DFT results

Calculations on Hf4W3 in Imm2 with LDA yield a cell volume per atom of 18.1 Å³/atom.